| formula | space group | case | method | remark | result |
|---|---|---|---|---|---|
| non-crystalline InGaZnO4 | - | O atom (neighbours Ga at 1.93 Å (which has 5 O), Zn at 1.94 Å (4 O), Zn at 2.13 Å (5 O), In at 2.16 Å (6 O)), non-defective cell, melt-quench realization 6, spectrum broadened by 1 eV, photon energies calibrated using the experimental ZnO peak | LAK with a full core hole on r2SCAN geometries | not checked against measurements; a learned potential made the glass | oxygen K-edge photoabsorption cross section at peak 1 of 3 1.07 Mb; O K-edge XAS intensity at the top of peak 2 of 3 (as a cross section) 0.68 Mb; absolute height of the 3rd of 3 oxygen K-edge absorption peaks 0.56 Mb |
| α-cristobalite SiO2(101) with 4.9 single silanols per nm² | - | Hf atom (in C6H19AlHfN3O2; bonded to O and 3 N) of the adsorbed product of the step Al-O-H* + Hf(NMe2)4 → Al-O-Hf(NMe2)3* + HNMe2 (earlier: AlMe3 monomer binds at O-H and loses Me as CH4, then H2O replaces the grafted group's Me with OH, releasing CH4 (twice)), coverage 0.61 per nm² | PBEsol ΔSCF on r2SCAN+rVV10 geometries | not checked against measurements; the product may have lower forms; less sure for a transition metal in a compound | XPS chemical shift of Hf 4f7/2 with respect to Hf bonded to 4 N in TDMAHf vapor 0.61 eV |
| monoclinic HfO2 | P21/c | interstitial Ti, charge +1, spin 1/2, about Ci symmetry, nucleus: O with 4 Hf at 2.14 to 2.24 Å, 4.81 Å from the atom with the most spin, mean of 2 alike | DFT-HSE06 | - | isotropic part of the ¹⁷O hyperfine tensor -1.13 MHz; anisotropic part b of the ¹⁷O hyperfine interaction (A∥ = a_iso + 2b) -0.26 MHz; e²qQ/h for ¹⁷O -0.78 MHz; nuclear quadrupole coupling asymmetry η 0.68; ∫(ρ↑ − ρ↓) dV over the atom's Voronoi cell 0.001 electrons; p-orbital spin population in the atom's PAW sphere 0.001 electrons |
| clean Ru(0001) | - | reaction C6H9* + H2 → hexyne + H* at a full inhibitor layer of 3-hexyne (bound by hexyne → C6H9* + ½ H2; 3.2 per nm²), 1.57 nm² surface unit cell | optB88-vdW//r2SCAN+rVV10 | r2SCAN+rVV10 missed its lab check on layers' densities and losses | energy change of reaction from isolated reactants to adsorbed products -0.83 eV; reaction energy between isolated reactants and isolated products 1.47 eV; product desorption energy 2.29 eV |
| CF3COOH adsorbate on a bare silicon (100) substrate, p(2×2) buckled-dimer surface | - | adsorbed as the whole molecule, 0.85 per square nanometre | r2SCAN+rVV10 | this method missed its lab check; at best metastable, as a reacted form is lower in r2SCAN+rVV10 | adsorption energy, defined as E(adsorbate/surface) − E(surface) − E(free adsorbate) -2.04 eV |